Computed values

## Th3Pd2Si4 (space group C2/m)
r2SCAN results
calculated energy gap: 0.00 eV

## In2V2O7 (space group Fd-3m), (211) surface
r²SCAN+U+rVV10 results
E_surf: 1.39 J/m²

## PtAgBi2 (space group P-3m1), (10-10) surface
RPBE results
DFT-RPBE adsorption energy E_ads of H: 0.078 eV
ΔE_CO* (RPBE): -0.42 eV
RPBE adsorption energy of H relative to that of CO: 0.50 eV

## tetragonal Tb4Pb2C (space group I4/mmm), C_i
r2SCAN results
remark: 4f moments left out
binding energy for single-C insertion: -0.12 eV
change in cell volume induced by one extra carbon atom: 10.9 Å^3
change in total magnetic moment of the cell on adding one C atom: 0.00 μ_B

## corundum-type Ga2O3, (0001) surface plane
PBEsol results
E_surf: 1.11 J/m²

## tetragonal Ag3InGa2Te6 (space group I-4)
HSE06+D3 results
E_f: -0.30 eV atom⁻¹

## TlC4N4H2 (space group C2/c)
r2SCAN results
crystallographic density Dx: 3.67 g/cc
E_hull (compound itself excluded from the hull): 240 meV atom⁻¹
cohesive energy Ec: 4.98 eV atom⁻¹

## orthorhombic CsVO3 (space group Pbcm)
r2SCAN results
crystallographic density Dx: 3.97 g/cc
E_hull (compound itself excluded from the hull): -24 meV atom⁻¹
cohesive energy Ec: 5.32 eV atom⁻¹

## monoclinic AgAlP2Se6 (space group C2)
the RPA on parting layers (on PBEsol's orbitals, with r²SCAN+D4's spacing and relaxation) results
E_exf (RPA): 14.9 meV/Å^2

## hexagonal SrPd2Pt3 (space group P6/mmm), (21-30) surface plane
r2SCAN results
workfunction: 3.93 eV

## orthorhombic BaRh5As3 (space group Cmcm)
r2SCAN results
modulus of elasticity in shear: 58 GPa
modulus of elasticity: 155 GPa

## ZnSc2O4 (space group Fd-3m)
HSE06 results
calculated lowest direct bandgap: 4.88 eV

## Sm2GeB2O8 (space group Pbcn), (111) surface
r2SCAN results
E_surf: 1.28 J/m²

## tetragonal Zr7Pd3 (space group P4/mmm)
r2SCAN results
cell volume per atom: 20.3 Å3/atom

## orthorhombic Ge2Ta2O7 (space group Cmc21), (0 1 0) surface plane
r2SCAN results
remark: about 1.0 eV more on a face of like energy; the crystal distorts in a learned potential
semilocal electron affinity χ = E_vac − EC: 3.12 eV
ionization potential (semilocal DFT): 5.48 eV

## triclinic Cd7Zn8SnSe8S8 (space group P1)
r2SCAN results
calculated energy gap: 0.86 eV

## tetragonal MgBeSi2P4 (space group I-4), (1 0 0) surface plane
r2SCAN results
E_surf: 0.96 J/m²

## tetragonal Ta4GaB (space group P4/mcc), (2 1 1) surface plane
r2SCAN results
E_surf: 2.99 J/m²

## triclinic Li3CuNb8O22 (space group P1), (0 0 1) surface plane
r2SCAN results
remark: may be polar
E_surf: 0.99 J/m²

## tetragonal ordered Ag2Te0.5Se2.5 (space group I4/m)
r²SCAN+rVV10 results
cell volume per atom: 21.5 Å3/atom

## cubic NbMo (space group Pm-3m), (1 1 1) surface plane
r2SCAN results
E_surf: 3.04 J/m²

## pyrite-type MgSe2 (space group Pa-3)
DD-r²SCANH with spin-orbit coupling results
DD-r2SCANH minimum direct gap minus fundamental gap: 0.11 eV

## monoclinic Ag4In4(TeO4)(SeO4)7 (space group Cm), carriers: electrons
HSE06 with spin-orbit coupling where it matters, over all directions results
CBM effective mass: 0.44 mₑ

## Cd4ZnS5 (space group R3m), neutral Cd vacancy
r²SCAN+rVV10 results
change in total cell magnetization due to one vacancy: 0.00 μ_B